Simulation summary

ordered zincblende In0.5Ga0.5As, Zr hopping between interstitial positions, 2+ charge state by DFT-HSE06 -> E_m in the (0 0 1) plane 1.15 eV